First-principles data

When tetragonal SrPdZn3 in I4mm is calculated with DFT-HSE06, the formation energy is -0.4 eV per atom.
When MgHfGa2 in P4/mmm is calculated with TASK, the density of states within about 0.2 eV of the Fermi level is 0.278 states/eV per atom and the mean Fermi velocity is 8.165 10⁵ m/s.
We ran HSEsol on tetragonal ScInAl2N4 in P-4m2 and found that its computed band gap is 3.0 eV.
We ran DFT-PBEsol on tetragonal CdSiBi2 in I-42d and found that its volume is 33 Å³ per atom.